First-principles data

Formula; Symmetry; Case; Method; Remark; Result
Si–Si bond breaking by HF attack on Si(OH)3-SiH3 in water (cluster model for Si); -; associative attack at 1 molar etchant, with 2 more water molecules included explicitly; LC-ωPBE-D3(BJ)/SMD//B3LYP-D4; "this method missed its lab check; the change with temperature is unreliable"; common logarithm of the transition-state theory (TST) rate per bond per second in 1 molar etchant at 80 °C -4.2
α-cristobalite SiO2(101) with 4.9 Si-H per nm²; -; band of the Si-H stretch of SiH bonded to three O (8 modes per cell), cell area 1.6 nm²; r2SCAN+rVV10; -; "mean internuclear distance r of the bonds taking part in the stretch 1.468 angstrom; Cartesian IFC between the bonded atoms in the bond direction 17.7 eV/Å²"
Pca2_1 Hf0.5Zr0.5O2:Si with 3.12% Si on the cation sublattice and 1.56% uncompensated O vacancies on the O sublattice; -; fully relaxed Zr16Hf15SiO63 supercell, one special quasi-random structure; r²SCAN; not checked against measurements; computed Eg (counting any defect levels) 2.3 eV
amorphous mixed oxide of indium, gallium and zinc in the atomic proportions 1:3:2; -; "Ga atom (with a share of the trapped electrons; neighbours O at 1.88, 1.89 and 1.90 Å; nearest metal Ga at 2.48 Å; 1.66 Å from the defect) at an O vacancy holding one H (charge -1; as H on metal; the missing O was bonded to 1 In and 2 Ga; nearest metals Ga at 1.5 Å, Ga at 1.7 Å, In at 2.7 Å, Zn at 3.1 Å and In at 3.5 Å)"; r²SCAN; "a learned potential made the glass; metals trap two of the electrons, and in HSE06 such forms are almost never as stable as charge +1"; increase in s-electron count within the atomic sphere relative to the same atom without the defect 0.09
nitrided SiO2 on Si(001); -; "added Se atom (bonded to 2 Si at 2.22 Å with an angle of 105°; 2.1 Å into the amorphous SiO2 from the interface) at an N dangling bond (backed by two Si) with Se in place of the N (charge 0; 2.1 Å into the amorphous SiO2 from the interface) in a stack"; HSE06 ΔSCF; "atoms' shifts narrowly missed their lab check; one small model of the interface"; difference of the Se 3d binding energy from that of gaseous H2Se (the solid's counted from the valence band maximum of Si, and the gas's from the vacuum level) -8.19 eV
surface-fluorinated (-111)-oriented monoclinic HfO2 (fluorine areal density 18.3 nm⁻²); -; "C atom (bonded to 3 H and N; one of 2 alike) of intact adsorbed SiMe3(NMe2), coverage 0.76 × 10¹⁴ cm⁻²"; r2SCAN ΔSCF on r2SCAN+rVV10 geometries; "not checked against measurements; the surface is metastable, as it has a lower form; a bond of the surface opens"; "C 1s core-electron binding energy (CEBE) relative to that of C with 3 H and one N as bonded neighbours in the free Me3SiNMe2 molecule 1.53 eV; initial-state contribution to the C 1s core-level shift relative to C bonded to 3 H and N in gas-phase SiMe3(NMe2) 2.53 eV; final-state contribution to the C 1s core-level shift relative to C bonded to 3 H and N in gas-phase SiMe3(NMe2) -1.00 eV"
Mo(110) surface with a 1/2 ML (2×1) oxygen overlayer in threefold sites; -; Ga atom (bonded to 3 C, and to O of the surface) of intact adsorbed GaMe3, coverage 0.89 × 10¹⁴ cm⁻²; RPBE ΔSCF on r2SCAN+rVV10 geometries; "its lab check passed, but had no case like this; its calibration, in a metal, may not carry over; at best metastable, as a reacted form is lower"; Fermi-referenced Ga 2p3/2 XPS binding energy calibrated to a single measured peak 1116.54 eV
Cu (copper); Fm-3m; isolated 1.24 nm thick (111) slab, 6-atomic-layer slab, ordered H adsorption on the top side at a coverage of 9 × 10¹⁴ atoms/cm², conduction along [1-21] at 300 K; r²SCAN; not checked against measurements; "ballistic conductance normalised to width 14.4 G₀/nm; specific ballistic conductance Gb/A 0.899 ×10¹⁵ S/m²; ballistic conductance per unit area relative to bulk 0.797; σ/σ_bulk in the constant relaxation time approximation with τ = τ_bulk 0.566; fraction of the adsorbate-free film's ballistic conductance along the same lattice direction 0.797"
a 6-atom Sn cluster on Si(111), with one H on each top Si atom; -; lowest form found, unreacted with the surface; HSE06+D3(BJ)//r2SCAN+rVV10; "the same calculation in r2SCAN+rVV10 missed its lab check; rests on an intact structure that is metastable against reacting with the surface"; E_4 + E_2 − EN (adsorbed clusters, N the total number of atoms) 3.33 eV
amorphous In-Ga-Zn oxide (In:Ga:Zn = 3:1:2); -; "Zn atom (bonded to 4 O; 3.70 Å from the defect) at interstitial H (charge -1; as H on metal; nearest metals Zn at 1.8 Å, In at 1.9 Å, In at 2.8 Å, Zn at 3.1 Å and Ga at 3.3 Å)"; r²SCAN; "not checked against measurements; a learned potential made the glass; usually not the lowest form at this charge; without the cell's charged background, about 0.2 eV higher per unit of positive charge; with the core hole its sign may differ"; "Zn 1s XPS binding energy shift (initial-state approximation) referenced to the mean of all Zn sites in the defect-free film 0.06 eV; initial-state contribution to the Zn 1s binding energy shift, referenced to the same atom with no defect present -0.17 eV"
an extra Cl atom in amorphous Ta2N; -; in one cell, at the highest saddle of the easiest endless path, with nearby atoms Ta 2.34, Ta 2.38, Ta 2.46, Ta 2.48, Ta 2.57, N 2.68, Ta 2.77, Ta 2.89 Å away, without zero-point energy; RPBE on rescaled r2SCAN geometries; "not checked against measurements; a most stable site has a host atom moved to another place, and a lower one may have been missed; for H in metallic glasses such barriers are mostly above the measured ones; a learned potential made the glass"; diffusion activation energy 3.48 eV
unsupported (111) nanosheet of 5 cation layers taken from the cubic P-43m polymorph of ZrO2; -; 2 O replaced by NH on each surface per 45 Å² cell; r2SCAN+rVV10; "not checked against measurements; the film left that phase as it relaxed, and what it became depends on the search"; "average Bader charge per cation in cation layer 1 from each surface, both sides averaged 2.63 e; average Bader charge per cation in cation layer 2 from each surface, both sides averaged 2.70 e; average Bader charge per cation in cation layer 3 from each surface, both sides averaged 2.69 e"
bixbyite In2O3; Ia-3; B on O's site; r²SCAN; -; "N_unpaired (q = +5) 0.0; N_unpaired (q = +4) 1; N_unpaired (q = +3) 0.0; B local moment for q = +4 (PAW sphere) 0.00 μB"
Y on the Zr sublattice paired with a missing O atom at the 180° ferroelectric domain wall on (010) in polar orthorhombic (Pca2₁) ZrO2; -; wall: locally Pbca with tetragonal pattern reversed and polar layers in register, charge: +1, defect positions: (0, 0, 0) and (0.25, -0.25, 0.25) in nonpolar parent cell, site: O (CN 3), wall area per complex: 54 Å², wall motion: O crosses cation plane; LDA on r2SCAN+rVV10 geometries; not checked against measurements; Eb of the pristine domain wall (same wall area) 0.690 eV
a-Al2O3 (7.2 OH/nm²); -; "N atom (bonded to 2 C and Si; accepting an H bond from O) of intact adsorbed SiMe2(NMe2)2, coverage 0.90 × 10¹⁴ cm⁻²"; r2SCAN ΔSCF on r2SCAN+rVV10 geometries; "its lab check passed, but had no case like this; one small patch, and a learned potential made the glass; the surface is metastable, as it has a lower form"; N 1s core-electron binding energy (CEBE) from the adsorbate-free substrate's vacuum level on a scale anchored to one measured line 404.61 eV
CH3CH2C(ads) → CH3CHC(ads) + H(ads) on TiSi(210) (Si termination, b < c < a setting); -; -; RPBE//rev-vdW-DF2; -; Ea from the adsorbed reactant 0.62 eV